We ran r²SCAN+rVV10 on aluminum and tantalum co-doped Hf₀.₅Zr₀.₅O₂, antipolar orthorhombic phase (Pbca), at 6.25% and 6.25% of cation sites, respectively (stress-free, one quasi-random Hf14Zr14Al2Ta2O64 cell) (remark: not checked against measurements) and found that its shortest pseudocubic lattice parameter is 4.977 Å, its bpc (apc ≤ bpc ≤ cpc) is 5.040 Å and its largest pseudocubic lattice parameter is 5.207 Å. We ran PBEsol on tetragonal (P42/nmc) ZrO2 with Y on 12.5% of the cation sites and compensating vacancies on 3.12% of the O sites, with the dopants filling adjacent cation planes in turn, normal to the polar phase's c axis (stress-free, Zr28Y4O62 cell) and found that its shortest pseudocubic lattice parameter is 5.115 Å, its bpc (apc ≤ bpc ≤ cpc) is 5.129 Å and its largest pseudocubic lattice parameter is 5.135 Å. We ran PBEsol on Pbca-HfO₂ (antipolar orthorhombic polymorph) (clamped to the polar phase's (001) plane at 0% biaxial strain, in its own lowest orientation) (remark: not checked against measurements) and found that its shortest pseudocubic lattice parameter is 4.996 Å, its bpc (apc ≤ bpc ≤ cpc) is 5.018 Å and its largest pseudocubic lattice parameter is 5.228 Å. When antipolar orthorhombic (Pbca) ZrO2 with Sc on 6.25% of the cation sites and compensating vacancies on 1.56% of the O sites (clamped to the polar phase's (001) plane at +2% biaxial strain, in its own lowest orientation, one quasi-random Zr30Sc2O63 cell) is calculated with PBEsol (remark: not checked against measurements), the shortest pseudocubic lattice parameter is 4.945 Å, the bpc (apc ≤ bpc ≤ cpc) is 5.151 Å and the largest pseudocubic lattice parameter is 5.351 Å. When Te-doped monoclinic Hf₀.₅Zr₀.₅O₂ (P21/c) with 6.25% of cation sites substituted (stress-free, one quasi-random Hf15Zr15Te2O64 cell) is calculated with HSE06 (remark: not checked against measurements), the shortest pseudocubic lattice parameter is 5.159 Å, the bpc (apc ≤ bpc ≤ cpc) is 5.192 Å and the largest pseudocubic lattice parameter is 5.340 Å. We ran r²SCAN+rVV10 on monoclinic (P21/c) HfO2 with Gd on 12.5% of the cation sites and compensating vacancies on 3.12% of the O sites (stress-free, one quasi-random Hf28Gd4O62 cell) (remark: not checked against measurements) and found that its shortest pseudocubic lattice parameter is 5.148 Å, its bpc (apc ≤ bpc ≤ cpc) is 5.210 Å and its largest pseudocubic lattice parameter is 5.302 Å. We ran LDA on tetragonal (P42/nmc) ZrO₂:Ta,N with Ta at a cation-site fraction of 6.25% and N at an anion-site fraction of 3.12% (stress-free, one quasi-random Zr30Ta2O62N2 cell) (remark: not checked against measurements) and found that its shortest pseudocubic lattice parameter is 5.027 Å, its bpc (apc ≤ bpc ≤ cpc) is 5.031 Å and its largest pseudocubic lattice parameter is 5.113 Å. When Ga-doped, O-deficient tetragonal Hf₀.₅Zr₀.₅O₂ (P42/nmc) with Ga on 12.5% of cation sites and compensating vacancies on 3.12% of O sites (stress-free, one quasi-random Hf14Zr14Ga4O62 cell) is calculated with LDA (remark: not checked against measurements; the tetragonal cell is distorted, and is tetragonal only on average), the shortest pseudocubic lattice parameter is 5.001 Å, the bpc (apc ≤ bpc ≤ cpc) is 5.027 Å and the largest pseudocubic lattice parameter is 5.087 Å. We ran LDA on the tetragonal P42/nmc phase of Hf₀.₇₅Zr₀.₂₅O₂ with 3.12% of the O sublattice left vacant without charge compensation (stress-free, one quasi-random Hf24Zr8O62 cell) (remark: not checked against measurements) and found that its shortest pseudocubic lattice parameter is 5.003 Å, its bpc (apc ≤ bpc ≤ cpc) is 5.010 Å and its largest pseudocubic lattice parameter is 5.094 Å. We ran LDA on (La,Ge):HfO₂, tetragonal P42/nmc, 12.5% La plus 6.25% Ge cation-site substitution with compensating vacancies on 3.12% of O sites (stress-free, one quasi-random Hf26La4Ge2O62 cell) (remark: not checked against measurements; the tetragonal cell is distorted, and is tetragonal only on average) and found that its shortest pseudocubic lattice parameter is 5.080 Å, its bpc (apc ≤ bpc ≤ cpc) is 5.097 Å and its largest pseudocubic lattice parameter is 5.124 Å. We ran PBEsol on monoclinic (P21/c) ZrO2 with Ti on 6.25% of the cation sites (clamped to the polar phase's (001) plane at -2% biaxial strain, in its own lowest orientation, one quasi-random Zr30Ti2O64 cell) (remark: not checked against measurements) and found that its shortest pseudocubic lattice parameter is 4.929 Å, its bpc (apc ≤ bpc ≤ cpc) is 5.144 Å and its largest pseudocubic lattice parameter is 5.352 Å. We ran r2SCAN on centrosymmetric orthorhombic (Pbcn) ZrO₂ with Sc dopants on 6.25% and Ta dopants on 6.25% of the metal sites (stress-free, one quasi-random Zr28Sc2Ta2O64 cell) (remark: not checked against measurements) and found that its shortest pseudocubic lattice parameter is 4.966 Å, its bpc (apc ≤ bpc ≤ cpc) is 5.221 Å and its largest pseudocubic lattice parameter is 5.717 Å. We ran LDA on antipolar orthorhombic (Pbca) ZrO2 with Si on 6.25% of the cation sites (clamped to the polar phase's (001) plane at -1% biaxial strain, in its own lowest orientation, one quasi-random Zr30Si2O64 cell) (remark: not checked against measurements) and found that its shortest pseudocubic lattice parameter is 4.954 Å, its bpc (apc ≤ bpc ≤ cpc) is 5.025 Å and its largest pseudocubic lattice parameter is 5.184 Å. We ran r²SCAN+rVV10 on HfO₂:Gd,Sc (Pbcn, cation fractions 3.12% Gd and 3.12% Sc, compensating V_O on 1.56% of O sites) (stress-free, one quasi-random Hf30GdScO63 cell) (remark: not checked against measurements) and found that its shortest pseudocubic lattice parameter is 4.951 Å, its bpc (apc ≤ bpc ≤ cpc) is 5.187 Å and its largest pseudocubic lattice parameter is 5.631 Å. We ran r2SCAN on antipolar o-ZrO₂ (Pbca) with Si substituted at 12.5% of the cation sites (stress-free, one quasi-random Zr28Si4O64 cell) (remark: not checked against measurements) and found that its shortest pseudocubic lattice parameter is 5.034 Å, its bpc (apc ≤ bpc ≤ cpc) is 5.103 Å and its largest pseudocubic lattice parameter is 5.178 Å. When Mg:HfO₂ in the non-polar Pbcn phase, with Mg on 3.12% of cation sites and compensating V_O on 1.56% of O sites (clamped to the polar phase's (001) plane at 0% biaxial strain, in its own lowest orientation, one quasi-random Hf31MgO63 cell) is calculated with r²SCAN+rVV10 (remark: not checked against measurements), the shortest pseudocubic lattice parameter is 5.015 Å, the bpc (apc ≤ bpc ≤ cpc) is 5.223 Å and the largest pseudocubic lattice parameter is 5.587 Å. When tetragonal (P42/nmc) ZrO2 with Al on 12.5% of the cation sites and compensating vacancies on 3.12% of the O sites, with the dopants filling adjacent cation planes in turn, normal to the polar phase's a axis (stress-free, Zr28Al4O62 cell) is calculated with r2SCAN (remark: not checked against measurements; the tetragonal cell is distorted, and is tetragonal only on average), the shortest pseudocubic lattice parameter is 5.066 Å, the bpc (apc ≤ bpc ≤ cpc) is 5.084 Å and the largest pseudocubic lattice parameter is 5.203 Å. When the monoclinic P21/c phase of HfO₂ with 3.12% uncompensated vacancies on the O sublattice (clamped to the polar phase's (111) plane at -2% biaxial strain, in its own lowest orientation, Hf32O62 cell) is calculated with r2SCAN (remark: not checked against measurements; the monoclinic phase is strongly distorted), the shortest pseudocubic lattice parameter is 5.031 Å, the bpc (apc ≤ bpc ≤ cpc) is 5.151 Å and the largest pseudocubic lattice parameter is 5.339 Å. When polar orthorhombic ZrO₂ (space group Pca2_1) with 6.25% of the cations replaced by Y and 6.25% by Nb (clamped to the polar phase's (001) plane at -2% biaxial strain, in its own lowest orientation, one quasi-random Zr28Y2Nb2O64 cell) is calculated with LDA (remark: not checked against measurements), the shortest pseudocubic lattice parameter is 4.923 Å, the bpc (apc ≤ bpc ≤ cpc) is 5.112 Å and the largest pseudocubic lattice parameter is 5.237 Å. We ran LDA on vacancy-compensated Ba-doped ZrO₂ (monoclinic, P21/c) with 3.12% Ba on cation sites and 1.56% vacancies on O sites (clamped to the polar phase's (001) plane at -3% biaxial strain, in its own lowest orientation, one quasi-random Zr31BaO63 cell) (remark: not checked against measurements) and found that its shortest pseudocubic lattice parameter is 4.867 Å, its bpc (apc ≤ bpc ≤ cpc) is 5.075 Å and its largest pseudocubic lattice parameter is 5.367 Å. When antipolar o-HfO₂ (Pbca) with Si substituted at 18.8% of the cation sites (stress-free, one quasi-random Hf26Si6O64 cell) is calculated with PBEsol (remark: not checked against measurements), the shortest pseudocubic lattice parameter is 4.950 Å, the bpc (apc ≤ bpc ≤ cpc) is 5.044 Å and the largest pseudocubic lattice parameter is 5.135 Å. When vacancy-compensated Al-doped HfO₂ (monoclinic, P21/c) with 6.25% Al on cation sites and 1.56% vacancies on O sites (stress-free, one quasi-random Hf30Al2O63 cell) is calculated with LDA (remark: not checked against measurements), the shortest pseudocubic lattice parameter is 5.046 Å, the bpc (apc ≤ bpc ≤ cpc) is 5.102 Å and the largest pseudocubic lattice parameter is 5.216 Å. We ran r²SCAN+rVV10 on vacancy-compensated Al-doped HfO₂ (monoclinic, P21/c) with 18.8% Al on cation sites and 4.69% vacancies on O sites (stress-free, one quasi-random Hf26Al6O61 cell) (remark: not checked against measurements) and found that its shortest pseudocubic lattice parameter is 5.063 Å, its bpc (apc ≤ bpc ≤ cpc) is 5.074 Å and its largest pseudocubic lattice parameter is 5.246 Å. When Eu-doped, O-deficient tetragonal Hf₀.₅Zr₀.₅O₂ (P42/nmc) with Eu on 18.8% of cation sites and compensating vacancies on 4.69% of O sites (stress-free, one quasi-random Hf13Zr13Eu6O61 cell) is calculated with r2SCAN (remark: not checked against measurements; the tetragonal cell is distorted, and is tetragonal only on average; nearer to cubic than to tetragonal), the shortest pseudocubic lattice parameter is 5.161 Å, the bpc (apc ≤ bpc ≤ cpc) is 5.172 Å and the largest pseudocubic lattice parameter is 5.172 Å.